{"compound": "SiSn", "space_group": "Cm", "system": "under an applied pressure of 1.5 GPa", "method": "HSE", "remark": "doubtful", "calculated E_g^dir [eV]": 0.523}
{"compound": "ZnInY4", "space_group": "P4/mmm", "system": "in the unit cell of Y4AuZn", "method": "r²SCAN", "lowest ω_opt(Γ) (< 0 if imaginary) [1/cm]": 67.30}
{"compound": "CsLi2AsBr6", "space_group": "R-3", "method": "GGA-PBEsol", "calculated bandgap energy [eV]": 3.1}
{"compound": "LaAg2As2", "space_group": "P-3m1", "method": "GGA-PBEsol", "c33 [GPa]": 113.2, "c44 [GPa]": 12.42, "intraband plasma frequency ω_p (isotropic average) [eV]": 4.309, "ħω_p,ab [eV]": 4.275, "free-carrier plasma energy in the c direction [eV]": 4.375, "ρ × λ (directional average) [10⁻¹⁶ Ω m²]": 14.52}
{"compound": "ScZrY2P2", "space_group": "Immm", "method": "PET-OMAD-S (machine-learned potential)", "remark": "without LO-TO splitting", "highest optical phonon frequency at Γ [1/cm]": 271}
{"compound": "hexagonal molybdenum phosphide", "method": "TPSS", "density of states within about 0.2 eV of the Fermi energy [states/eV per atom]": 0.392, "average Fermi velocity [10⁵ m/s]": 6.201, "intraband plasma frequency ω_p (isotropic average) [eV]": 5.455, "ħω_p,ab [eV]": 5.145, "free-carrier plasma energy in the c direction [eV]": 6.029, "ρ × λ (directional average) [10⁻¹⁶ Ω m²]": 11.31}
{"compound": "LuCuSe2", "space_group": "P3m1", "method": "r²SCAN", "remark": "doubtful", "lowest ω_opt(Γ) (< 0 if imaginary) [1/cm]": 36.83}
{"compound": "RbRhS2", "space_group": "R-3m", "method": "PET-MAD-S 1.6 (machine-learned potential)", "c44 [GPa]": 38.52, "Voigt-Reuss-Hill Poisson ratio ν_VRH": 0.266, "v_L (polycrystal) [km/s]": 4.958, "transverse sound velocity v_t of the polycrystalline aggregate [km/s]": 2.800, "θ_D from elastic constants [K]": 335.9}
{"compound": "Ag5Sc", "space_group": "P4/mmm", "method": "MACE-MPA-0 (machine-learned potential)", "remark": "without LO-TO splitting", "highest optical phonon frequency at Γ [1/cm]": 174}
{"compound": "NbTiHf2Ge2", "space_group": "P-4m2", "method": "r²SCAN", "calculated bandgap energy [eV]": 0.0}
{"compound": "Mg2HgCd3S3Te3", "space_group": "P31m", "method": "r²SCAN", "conduction-band effective mass [m₀]": 0.16}
{"compound": "Cu2GdMg", "space_group": "Fm-3m", "method": "HISS", "remark": "without LO-TO splitting", "highest optical phonon frequency at Γ [1/cm]": 215}